First-principles data

wurtzite AlN (P6₃mc, hexagonal), Au atom occupying an Al lattice site, net spin moment: 1 μB for charge -1, 0 μB for charge -2 by DD-r2SCAN (remark: such values missed their lab check) → vertical emission energy for radiative electron capture at charge state -1 2.65 eV, E_abs for electron photoemission to the conduction band from q = -2 (vertical) 4.09 eV, vertical emission energy for recombination of a valence band hole with the defect in charge state -2 2.56 eV, vertical optical ionization energy, hole to the valence band, initial charge state -1 4.00 eV
monoclinic HfO2 (P21/c), Sn on Hf's site next to interstitial H, net spin 1 μB at charge -2 and 0 μB at charge -3 by DD-r2SCAN (remark: one charge is never the lowest (negative U); the pair isn't bound at some charges; the host also self-traps holes; such values missed their lab check) → vertical emission energy for recombination of a valence band hole with the defect in charge state -3 3.61 eV, vertical optical ionization energy, hole to the valence band, initial charge state -2 6.15 eV
HfZrO₄ (Pc, monoclinic), O vacancy paired with the Zr vacancy, O position, neighbour shell 1 Hf + 2 Zr averaging 2.11 Å, spin moment 1 μB at q = +1, 0 μB at q = 0, metastable at q = +1 by HSE06 hybrid DFT (remark: such energies were too low in their lab check) → vertical emission energy for radiative electron capture at charge state +1 3.25 eV
3C-SiC (F-43m), Co on Si's site, net spin 0 μB at charge +1 and 1 μB at charge 0 by HISS (remark: such values missed their lab check) → vertical emission energy for radiative electron capture at charge state +1 1.45 eV, E_abs for electron photoemission to the conduction band from q = 0 (vertical) 2.08 eV, vertical emission energy for recombination of a valence band hole with the defect in charge state 0 0.68 eV, vertical optical ionization energy, hole to the valence band, initial charge state +1 1.30 eV
beta-Ga₂O₃ (C2/m, monoclinic), F atom occupying an O lattice site paired with the Ga vacancy, 4 O around the Ga site (mean 1.84 Å) and 3 Ga around the O site (mean 1.91 Å), M = 1 μ_B for charge -1, 0 μ_B for charge -2, charge -1 in its metastable form by DD-r2SCAN (remark: such values missed their lab check) → vertical emission energy for radiative electron capture at charge state -1 1.74 eV, E_abs for electron photoemission to the conduction band from q = -2 (vertical) 4.55 eV